First-principles data

LaScPt2Ge2 (P-3m1, #164) | PBEsol | bulk modulus B 124 GPa
Ba2AuP (Fm-3m, #225) | PBEsol | bulk modulus B 44 GPa